- orthorhombic HfMnB4 in Pbam, double counting: fixed, kelvin: 600: PBEsol+DMFT at 600 K with a fixed double counting smaller of the magnetic-ion shares of the valence and conduction band edge states in DMFT, taken as 0 when no gap exists or a wide band sets it 0.0 %
- tetragonal TaO(AsO4) in P4/n: r2SCAN V/N 12.4 Å^3/atom
- monoclinic KNaPd2S4 in C2/m: r2SCAN+rVV10 theoretical density 3.98 g/cm3, crystal binding energy relative to isolated atoms 3.66 eV per atom
- Nb2Mo in I4/mmm, no spin: r2SCAN theoretical bandgap 0.00 eV
- tetragonal FeCoPt2 in P4/mmm: r2SCAN+rVV10 V/N 13.5 Å^3/atom
- orthorhombic CsInBr2 in Imma: r2SCAN theoretical minimum direct band gap 2.34 eV
- rhombohedral Ag2Ca(CO3)2 in R-3: r2SCAN total magnetic moment per atom 0.00 μ_B/atom
- rhombohedral Ra3CeNiO6 in R-3c: r2SCAN total magnetic moment per atom 0.00 μ_B/atom
- rhombohedral NaLaSe2 in R-3m: r2SCAN+rVV10 theoretical bandgap 2.44 eV
- CaO2 in Pa-3, no spin: PBE theoretical density 2.94 g/cm3, crystal binding energy relative to isolated atoms 4.65 eV per atom [expt.: CaO2 (I4/mmm): density = 3.23 g/cm³]
- trigonal Li8SiAs in P-3m1: PBE V/N 15.8 Å^3/atom
- FeNiAl2 in P4/mmm: r2SCAN V/N 11.8 Å^3/atom
- L12 NiPt3 in Pm-3m: PBEsol (remark: the magnetic order is undecided) total magnetic moment per atom 0.25 μ_B/atom
- orthorhombic Li2SrTiSe4 in Fddd, nonmagnetic calculation: PBE theoretical bandgap 1.32 eV
- scheelite-type zirconium germanate: G0W0@r2SCAN minimum direct band gap E_g (G0W0 on r2SCAN) 6.48 eV, difference between the direct and fundamental band gaps (G0W0 from r2SCAN) 0.15 eV
- LiCrVF6 in P312: r2SCAN max. atomic moment 2.60 Bohr magnetons, magnetization 0.73 T, FM stabilisation energy against the most favourable competing order 13 meV per magnetic atom